We ran r2SCAN on cubic AlV<sub>4</sub>W<sub>3</sub> (Im-3m, no. 229) (substrate: MgO(001)) and found that its epitaxial strain on MgO(001) (best simple match) is 2.9 %, its misfit strain for the best symmetry-preserving match to MgO(001) is 2.9 %, its ε<sub>misfit</sub> for the best simple lattice match to MgO(001) without symmetry breaking is 2.9 % and its smallest commensurate supercell area on MgO(001) with strain ≤ 2% is 141 Å².